Computed values

| Compound | Symmetry | Theory | vib. free energy (50 K) [meV atom⁻¹] | vib. free energy (100 K) [meV atom⁻¹] | vib. free energy (200 K) [meV atom⁻¹] | vib. free energy (298 K) [meV atom⁻¹] | vib. free energy (600 K) [meV atom⁻¹] | vib. free energy (1000 K) [meV atom⁻¹] |
|---|---|---|---|---|---|---|---|---|
| Ca<sub>2</sub>SnSe<sub>3</sub> | P-3m1, No. 164 | r2SCAN+rVV10 | 24 | 18 | -6 | -41 | -193 | -455 |
| ordered Cs<sub>0.5</sub>K<sub>0.5</sub>C<sub>2</sub>N<sub>3</sub> | C2/c, No. 15 | DFT-r2SCAN | 104 | 100 | 83 | 59 | -47 | -236 |
| Na<sub>2</sub>HPO<sub>3</sub>·5H<sub>2</sub>O | Pmn2<sub>1</sub>, No. 31 | r2SCAN+rVV10 | 191 | 190 | 183 | 171 | 110 | -13 |
| KCeS2 | R-3m | r2SCAN+rVV10 | 29 | 26 | 6 | -24 | -160 | -401 |
| La<sub>2</sub>PdS<sub>3</sub> | C2/c, No. 15 | r2SCAN+rVV10 | 30 | 25 | 4 | -28 | -170 | -416 |
| Zn<sub>2</sub>VO<sub>4</sub> | C2/m, No. 12 | r2SCAN+U | 64 | 62 | 52 | 34 | -56 | -231 |
| Y<sub>2</sub>InSbO<sub>7</sub> | Imma, No. 74 | DFT-r2SCAN | 64 | 63 | 53 | 36 | -53 | -226 |
| MnPS<sub>4</sub> | C2/m, No. 12 | r2SCAN+rVV10 | 50 | 49 | 39 | 20 | -76 | -262 |
| BaMg4Mn6O15 | Im-3m | r2SCAN+U | 68 | 67 | 59 | 45 | -35 | -196 |
| ordered CdTe<sub>0.75</sub>S<sub>0.25</sub> | Pmn2<sub>1</sub>, No. 31 | r2SCAN+rVV10 | 20 | 12 | -18 | -59 | -229 | -514 |
| tetragonal Ag2MnAlSe4 | I-4, No. 82 | r2SCAN+rVV10 | 26 | 20 | -6 | -43 | -198 | -463 |
| ordered YAgTe<sub>1.5</sub>Se<sub>0.5</sub> | Cm, No. 8 | r2SCAN+rVV10 | 18 | 10 | -20 | -62 | -234 | -523 |